First-principles data

formula, symmetry, system, method, remark, CBM effective mass [m0], lab value
B4 MgO, -, (11-20) in-plane biaxial strain of +2%, PBEsol, -, 0.33, -
monoclinic GeZn6O7, #12, -, LDA, -, 0.37, -
monoclinic HfO2, -, -, PBEsol, -, 1.26, -
trigonal Al4Te2SeS, #156, -, PBE+D3(BJ), -, 0.44, -
trigonal GaVC2, #156, -, PBE, -, 9.26, -
rhombohedral CsLuS2, #166, -, PBEsol, -, 0.42, -
hexagonal K5NaTe3, #189, -, r2SCAN, -, 0.28, -
rhombohedral Rb4ZnPAs, #160, -, revPBE+D3(BJ), -, 0.26, -
tetragonal Ba3HfSn2O9, #123, cell parameters taken from Ba3HfTi2O9, PBE, -, 0.27, -
tetragonal SnGeO4, #88, -, revTPSS, -, 0.15, -
hexagonal BP, #187, (0001) in-plane biaxial strain of -1%, GFN1-xTB (tight binding), doubtful, 0.72, "unstrained BP (zincblende, F-43m): electron mass 0.67 m_e (300 K)"
monoclinic YSc4InN6, #12, (001) in-plane biaxial strain of +2.4%, LAK, doubtful, 0.44, -